Computed values

We ran r²SCAN+rVV10 on rev-vdW-DF2 geometries on an ordered monolayer of the thiol C6H6S (R-SH → RS* + ½ H2, R = phenyl) on bare Ru(0001) (remark: this kind of calculation missed its lab check) and found that its coverage Γ of lowest E per molecule (tested at 3.17, 3.97 and 4.54) is 3.17 molecules/nm².

When an ordered monolayer of the carboxylic acid C3H6O2 (R-COOH → RCOO* + H*, R = ethyl, H* on a surface anion) on pristine m-HfO2(-111) is calculated with optB88-vdW on rev-vdW-DF2 geometries (remark: this kind of calculation missed its lab check), the preferred areal density based on per-molecule energy (2.29 versus 4.58) is 2.29 molecules/nm².

When an ordered monolayer of the thiol C12H26S (R-SH → RS* + H*, R = dodecyl, H* on a surface anion) on bare rutile TiO2(110) is calculated with r²SCAN+rVV10 on rev-vdW-DF2 geometries (remark: this kind of calculation missed its lab check; sensitive to the slab's thickness; at one density or more, not every molecule is bonded to the surface; at one density or more, protons moved, so the layer isn't quite the equation's product), the coverage Γ of lowest E per molecule (tested at 2.61, 3.49 and 5.23) is 3.49 molecules/nm².

We ran rev-vdW-DF2 on an ordered monolayer of the phosphonic acid C18H39O3P (R-PO(OH)2 → RPO3H* + ½ H2, R = octadecyl) on bare Mo(110) (remark: this kind of calculation missed its lab check) and found that its coverage Γ of lowest E per molecule (tested at 3.58, 4.09 and 4.77) is 4.77 molecules/nm².

When an ordered monolayer of the phosphonic acid C6H7O3P (R-PO(OH)2 → RPO3H* + H*, R = phenyl, H* on a surface anion) on pristine m-WO3(001) is calculated with r²SCAN+rVV10 on rev-vdW-DF2 geometries (remark: this kind of calculation missed its lab check; at one density or more, protons moved, so the layer isn't quite the equation's product), the preferred areal density based on per-molecule energy (1.84 versus 3.69) is 3.69 molecules/nm².

When an ordered monolayer of the alkyne C20H38 (R-C≡CH → RCC* + ½ H2, R = octadecyl) on bare Cu(100) is calculated with rev-vdW-DF2 (remark: this kind of calculation missed its lab check), the coverage Γ of lowest E per molecule (tested at 3.94, 4.51 and 5.26) is 3.94 molecules/nm².

When an ordered monolayer of the phosphonic acid C11H23O3P (R-PO(OH)2 → RPO3H* + H*, R = undec-10-enyl, H* on a surface anion) on clean α-Al2O3(0001) surface is calculated with BEEF-vdW on rev-vdW-DF2 geometries (remark: this kind of calculation missed its lab check; at one density or more, protons moved, so the layer isn't quite the equation's product; at one density or more, includes a rearrangement of the surface), the coverage Γ of lowest E per molecule (tested at 2.56, 3.41 and 5.11) is 2.56 molecules/nm².

When an ordered monolayer of the thiol C2H6S (R-SH → RS* + H*, R = ethyl, H* on a surface anion) on bare Cu2O(111) is calculated with BEEF-vdW on rev-vdW-DF2 geometries (remark: this kind of calculation missed its lab check; a non-stoichiometric surface may be more stable; at one density or more, the molecules pull a cation off the surface, and may etch it; at one density or more, includes a rearrangement of the surface), the preferred areal density based on per-molecule energy (3.23 versus 4.84) is 4.84 molecules/nm².